{"compound": "KNaIn2O4", "space_group": "R-3m", "method": "r2SCAN", "bulk modulus K [GPa]": 103}